{"formula": "orthorhombic RbKZnGe", "sg": "Amm2", "case": "barium atom occupying a potassium lattice site, substituted fraction x = 1/8", "xc": "hybrid DFT (HSE06)", "calculated maximum gap around the Fermi energy [eV]": 0.386, "net μ_spin per cell [Bohr magnetons]": 1, "maximum site-projected spin moment [Bohr magnetons]": 0.045}
{"formula": "tetragonal Ba2AuInO4", "sg": "P4/mmm", "xc": "DD-r2SCANH", "calculated maximum gap around the Fermi energy [eV]": 3.480, "calculated HOMO-LUMO energy gap ΔEHL [eV]": 3.480}
{"formula": "monoclinic Mg3Ga2SnO8", "sg": "Cm", "case": "neutral vacant oxygen site (site 2 of 8), 28 atoms per supercell", "xc": "DD-r2SCANH", "calculated maximum gap around the Fermi energy [eV]": 3.203, "calculated HOMO-LUMO energy gap ΔEHL [eV]": 3.203}
{"formula": "triclinic As2SSe2", "sg": "P-1", "xc": "rVV10", "calculated maximum gap around the Fermi energy [eV]": 0.334, "calculated HOMO-LUMO energy gap ΔEHL [eV]": 0.334, "measured": "As2SSe2 (amorphous): optical gap = 1.62 eV (298 K, glass; edge at 15% transmission, 0.178 cm thick (absorption about 8 cm-1), optical transmission)"}